Within r2SCAN+rVV10, the (111) surface of Cd2Sn2Sb3As in C2 (ending in Cd over CdSn2 and, on the other side, ending in Sb3As over CdSn2) is found to have an average surface energy of the two slab faces of 0.54 J/m2 and an average tensile surface stress (τ11 + τ22)/2 of 0.2 N/m.

tetragonal Ga3Ca5(110) surface in I4/mcm, no. 140 (terminated by 2 Ca over Ca2Ga2 and, on the other side, terminated by Ga over Ca4Ga2) was studied in DFT-r2SCAN, where its average surface energy of the two slab faces equals 0.80 J/m2 and its average tensile surface stress (τ11 + τ22)/2 equals 0.0 N/m.

tetragonal Al3Fe2(101) surface in I4/mmm, no. 139 (terminated by a half-occupied layer of Al over Al and Al and, on the other side, terminated by a half-occupied layer of Al over Fe) was studied in DFT-r2SCAN, where its average surface energy of the two slab faces equals 2.05 J/m2 and its average tensile surface stress (τ11 + τ22)/2 equals 1.1 N/m.

Within DFT-r2SCAN, orthorhombic SrSi6N8(101) surface in Imm2, no. 44 (terminated by a half-occupied layer of Sr over 2 N) is found to have an average surface energy of the two slab faces of 2.20 J/m2 and an average tensile surface stress (τ11 + τ22)/2 of 0.8 N/m.

triclinic In4Cu3AgTe8(102) surface in P1, no. 1 (terminated by 2 Te over AgCuIn2 and, on the other side, terminated by Te over Cu2In2Te2) was studied in r2SCAN+rVV10, where its average surface energy of the two slab faces equals 0.45 J/m2 and its average tensile surface stress (τ11 + τ22)/2 equals 0.4 N/m.

Within DFT-r2SCAN, monoclinic Ni4VP16(001) surface in C2/c, no. 15 (terminated by V over P and, on the other side, terminated by P over P and P) is found to have an average surface energy of the two slab faces of 1.11 J/m2 and an average tensile surface stress (τ11 + τ22)/2 of 0.7 N/m.

tetragonal Al10Au5Gd2Si2(001) surface in I4/mmm, no. 139 (terminated by a half-occupied layer of Gd over Si and, on the other side, terminated by a half-occupied layer of Gd over Au) was studied in DFT-r2SCAN, where its average surface energy of the two slab faces equals 1.39 J/m2 and its average tensile surface stress (τ11 + τ22)/2 equals 0.8 N/m.

Within DFT-r2SCAN, monoclinic NbTiO4(001) surface in Cm, no. 8 (terminated by TiO over 2 O and, on the other side, terminated by Nb over O) is found to have an average surface energy of the two slab faces of 1.42 J/m2 and an average tensile surface stress (τ11 + τ22)/2 of 0.6 N/m.

The (0001) surface plane of rhombohedral Nb2GaC (niobium gallium carbide) in R3m, no. 160 (terminated by Nb over C and, on the other side, terminated by Ga over Nb and C) was studied in DFT-r2SCAN, where its average surface energy of the two slab faces equals 2.44 J/m2 and its average tensile surface stress (τ11 + τ22)/2 equals 0.7 N/m.

Within DFT-r2SCAN, monoclinic Cu4Y4K2Se9(001) surface in C2/m, no. 12 (terminated by Se over Y and, on the other side, terminated by Se over KCu) is found to have an average surface energy of the two slab faces of 0.45 J/m2 and an average tensile surface stress (τ11 + τ22)/2 of 0.1 N/m.

The (101) surface plane of tetragonal NbP (niobium monophosphide) in I41md, no. 109 (terminated by a half-occupied layer of P over Nb and, on the other side, terminated by a half-occupied layer of P over P and Nb) was studied in DFT-r2SCAN, where its average surface energy of the two slab faces equals 2.42 J/m2 and its average tensile surface stress (τ11 + τ22)/2 equals 1.3 N/m.

Within DFT-r2SCAN, hexagonal Ni4SrBaGe2(10-11) surface in P-6m2, no. 187 (terminated by a half-occupied layer of Ni over Ni and Sr and, on the other side, terminated by a half-occupied layer of Ni over Ge) is found to have an average surface energy of the two slab faces of 1.22 J/m2 and an average tensile surface stress (τ11 + τ22)/2 of 0.6 N/m.

Within r2SCAN+rVV10, monoclinic Bi4As3S(001) surface in Pm, no. 6 (terminated by Bi over 2 As and, on the other side, terminated by Bi over AsS) is found to have an average surface energy of the two slab faces of 0.52 J/m2 and an average tensile surface stress (τ11 + τ22)/2 of 1.1 N/m.

The (20-1) surface of Sc5SiTe5 in C2/m (ending in Sc3SiTe2 over Sc and, on the other side, ending in Sc over 3 Te) was studied in r2SCAN+rVV10, where its average surface energy of the two slab faces equals 0.66 J/m2 and its average tensile surface stress (τ11 + τ22)/2 equals 1.1 N/m.

Within DFT-r2SCAN, ZrNiAl-type SnPdYb(11-21) surface (terminated by 0.5 Pd (out of PdSn) over 2 Pd and, on the other side, terminated by Pd0.5Sn (out of PdSn) over Yb) is found to have an average surface energy of the two slab faces of 1.01 J/m2 and an average tensile surface stress (τ11 + τ22)/2 of 1.0 N/m.

Within r2SCAN+rVV10, the (001) surface of Ag2CuSnSe4 in I-4 (ending in half a plane of Se over AgCu and, on the other side, ending in half a plane of Se over AgSn) is found to have an average surface energy of the two slab faces of 0.64 J/m2 and an average tensile surface stress (τ11 + τ22)/2 of 0.4 N/m.

tetragonal ordered Ge0.75Si0.25(100) surface in P-4m2, no. 115 (terminated by 2 Ge over GeSi and, on the other side, terminated by GeSi over 2 Ge) was studied in DFT-r2SCAN, where its average surface energy of the two slab faces equals 1.32 J/m2 and its average tensile surface stress (τ11 + τ22)/2 equals 0.4 N/m.

The (111) surface of Sm3TlC in Pm-3m (ending in C over Sm3Tl and, on the other side, ending in Sm3Tl over C) was studied in DFT-r2SCAN, where its average surface energy of the two slab faces equals 1.35 J/m2 and its average tensile surface stress (τ11 + τ22)/2 equals 0.9 N/m.

Within r2SCAN+rVV10, monoclinic Sn5Se7(100) surface in C2/m, no. 12 (terminated by Sn over Se and Se and, on the other side, terminated by Sn over Se) is found to have an average surface energy of the two slab faces of 0.29 J/m2 and an average tensile surface stress (τ11 + τ22)/2 of 0.7 N/m.

Within DFT-r2SCAN, the (010) surface of Cu2AlSe2S in Cc (ending in CuSe over CuSe and, on the other side, ending in AlSeS over Cu) is found to have an average surface energy of the two slab faces of 0.48 J/m2 and an average tensile surface stress (τ11 + τ22)/2 of 0.3 N/m.

orthorhombic RuNbB(100) surface in Pmma, no. 51 (terminated by a half-occupied layer of Ru over B and, on the other side, terminated by a half-occupied layer of Ru over RuNbB) was studied in DFT-r2SCAN, where its average surface energy of the two slab faces equals 3.12 J/m2 and its average tensile surface stress (τ11 + τ22)/2 equals 2.3 N/m.

Within DFT-r2SCAN, monoclinic Ir2La6O(10-1) surface in P21/c, no. 14 (terminated by O over Ir and, on the other side, terminated by Ir over La) is found to have an average surface energy of the two slab faces of 0.87 J/m2 and an average tensile surface stress (τ11 + τ22)/2 of -0.4 N/m.

The (10-11) surface of Nb2NiAl3 in P63/mmc (ending in 2 Al over Ni and, on the other side, ending in Nb over NbAl) was studied in DFT-r2SCAN, where its average surface energy of the two slab faces equals 2.44 J/m2 and its average tensile surface stress (τ11 + τ22)/2 equals 2.4 N/m.

Within DFT-r2SCAN, cubic Al3Mn2(111) surface in P4132, no. 213 (terminated by 3 Al over 3 Mn and, on the other side, terminated by 3 Al over 3 Al and 3 Mn) is found to have an average surface energy of the two slab faces of 1.51 J/m2 and an average tensile surface stress (τ11 + τ22)/2 of 0.9 N/m.